crystal; symmetry; system; theory; remark; specific surface energy [J m-2]
HfNbCN; P3m1, trigonal; (11-20) facet, t_film = 4.7 Å; HSE06; doubtful: it includes the strain energy of another functional's geometry; 3.10